Computed values

formula & symmetry & theory & remark & energy of mixing from Ag2CO3 and Ag2CS3 in the P21/m structure [meV/atom] \\
\hline
Ag4C2S5O & P1 & DFT-HSE06 & doubtful: it includes the strain energy of another functional's geometry & -14.90 \\